r2SCAN-D4//ωB97X-D3(BJ) run on metathesis reaction MoF₆ + AlH₃ → MoHF₅ + AlH₂F in the gas phase (remark: not checked against measurements) finished: singlet TS enthalpy at 298 K with respect to the isolated reactants (step 2 of 2) = -89.1 kJ/mol